Computed values

## non-crystalline Ta2O5–Y2O3–HfO2 (32.8 mol% Ta2O5, 27.2 mol% Y2O3, 40 mol% HfO2)
r²SCAN with HSE06's shift results
remark: a learned potential made the glass
theoretical Tauc gap: 4.94 eV
refractive index at 633 nm: 2.072

## non-crystalline Ge36Se31S33 (at.%)
r²SCAN with HSE06's shift results
remark: a learned potential made the glass; this method failed a lab check: Tauc gap, between like materials
theoretical Tauc gap: 1.84 eV

## non-crystalline Sn5Ge28Se67 (at.%)
r²SCAN with HSE06's shift results
remark: a learned potential made the glass; this method failed a lab check: Tauc gap, between like materials
theoretical Tauc gap: 1.48 eV

## non-crystalline HfO2–ZrO2–Sc2O3 (49.5 mol% HfO2, 40.7 mol% ZrO2, 9.9 mol% Sc2O3)
r²SCAN with HSE06's shift results
remark: a learned potential made the glass
theoretical Tauc gap: 5.19 eV
refractive index at 633 nm: 2.170

## non-crystalline HfO2–Y2O3–Al2O3–TiO2 (62.3 mol% HfO2, 22.7 mol% Y2O3, 7.1 mol% Al2O3, 7.8 mol% TiO2)
r²SCAN with HSE06's shift results
remark: a learned potential made the glass
theoretical Tauc gap: 4.64 eV
refractive index at 633 nm: 2.028

## non-crystalline SiO2–ZrO2–Ta2O5 (45.9 mol% SiO2, 36.5 mol% ZrO2, 17.6 mol% Ta2O5)
r²SCAN with HSE06's shift results
remark: a learned potential made the glass
theoretical Tauc gap: 5.08 eV
refractive index at 633 nm: 1.868

## non-crystalline Nb2O5–TiO2 (41.8 mol% Nb2O5, 58.2 mol% TiO2)
r²SCAN with HSE06's shift results
remark: a learned potential made the glass
theoretical Tauc gap: 4.13 eV
refractive index at 633 nm: 2.277

## non-crystalline Ta2O5–MgO–HfO2 (69.5 mol% Ta2O5, 20.3 mol% MgO, 10.2 mol% HfO2)
r²SCAN with HSE06's shift results
remark: a learned potential made the glass
theoretical Tauc gap: 4.74 eV
refractive index at 633 nm: 2.034

## non-crystalline Ge14Sb23Se63 (at.%)
r²SCAN with HSE06's shift results
remark: a learned potential made the glass; this method failed a lab check: Tauc gap, between like materials
theoretical Tauc gap: 1.64 eV

## non-crystalline ZrO2–Al2O3–BaO (73.2 mol% ZrO2, 9.3 mol% Al2O3, 17.5 mol% BaO)
r²SCAN with HSE06's shift results
remark: a learned potential made the glass
theoretical Tauc gap: 5.30 eV
refractive index at 633 nm: 2.020

## non-crystalline HfO2–Al2O3–La2O3–ZrO2 (52.8 mol% HfO2, 13.8 mol% Al2O3, 11.9 mol% La2O3, 21.4 mol% ZrO2)
r²SCAN with HSE06's shift results
remark: a learned potential made the glass
theoretical Tauc gap: 5.42 eV
refractive index at 633 nm: 2.036

## non-crystalline Ge12Si50Se38 (at.%)
r²SCAN with HSE06's shift results
remark: a learned potential made the glass; this method failed a lab check: Tauc gap, between like materials
theoretical Tauc gap: 1.52 eV